* orthorhombic GeO2 (Pnma): r2SCAN+rVV10 calculated smallest direct gap 3.425 eV; vs measured: GeO2 (rutile, P42/mnm): optical gap 5.35 eV (direct-allowed transition)
* Na2MgH4 (I4/mmm): PBEsol volume 12.2 Å³/atom
* tetragonal CaSiN2 (I-42d): PBEsol elastic constant C13 109.7 GPa, elastic constant C33 133.4 GPa, elastic constant C44 111.1 GPa, Poisson's ratio (Hill average) 0.269, longitudinal speed of sound in a polycrystal 8.585 km/s, transverse speed of sound in a polycrystal 4.829 km/s
* tetragonal AlCuLaSi2 (I-4m2): PBEsol lowest optical phonon at the zone centre (negative if imaginary) 87.19 cm⁻¹, resistivity from phonons at 300 K (in the basal plane) 30.18 μΩ cm, resistivity from phonons at 300 K (along c) 12.82 μΩ cm, electron-phonon coupling constant λ 0.417, electrons' mean free path at 300 K 7.012 nm
* Ta4Nb3 (I4/mmm): PET-OMat-S (machine-learned potential) lowest optical phonon at the zone centre (negative if imaginary) 32.12 cm⁻¹
* orthorhombic AlGaAu2O4 (Pnnm): PBEsol (remark: doubtful: two programs disagree under PBEsol) hole mass (harmonic mean over directions) 1.176 m_e
* orthorhombic WHf3CN3 (Amm2): r2SCAN+D3(BJ)-ATM energy of formation -1.33 eV/atom
* monoclinic In2TeS4 (C2/m): PET-MAD-S 1.6+D3(BJ) (machine-learned potential) lowest optical phonon at the zone centre (negative if imaginary) 24.94 cm⁻¹
* orthorhombic TlAgTe (Pnma): r2SCAN+rVV10 calculated smallest direct gap 0.946 eV
* tetragonal ordered SrSe0.5Te0.5 (P4/mmm): HSE06 (remark: doubtful: it includes the strain energy of another functional's geometry) energy of formation -2.07 eV/atom
* rhombohedral Sn3GeSi10 (R3m): PBEsol energy of formation 0.11 eV/atom
* Be3PbS3Se (P3m1): SevenNet-0+D3(BJ) (machine-learned potential) (remark: without LO-TO splitting) top optical phonon 676 cm-1